According to DFT-r2SCAN, Mg8TiSn7N16 [P1] has a formation energy per atom of -0.59 eV atom⁻¹.
According to DFT-r2SCAN, ScSiO2N [C2/m] has a magnetization M of 0.00 μB per atom.
At the DFT-HSE06 level, PbZrO3 [R3c] shows a calculated bandgap energy of 4.13 eV.
At the DFT-r2SCAN level, a BaRu2O4(010) slab [Pmmn] shows a specific surface energy of 0.77 J/m².
According to DFT-r2SCAN, a Mg2HfTi2C2O3(10-17) slab [R-3m] has a specific surface energy of 1.67 J/m².
According to DFT-r2SCAN, the (401) surface of SnSi2N2 [Cmc21] (remark: may be polar) has a specific surface energy of 1.71 J/m².
At the r2SCAN+rVV10 level, CoO(OH) [Pnma] shows a formation energy per atom of -1.29 eV atom⁻¹.
According to DFT-HSE06, BiCd2BF4 [C2] has a volume of 25.6 Å3/atom.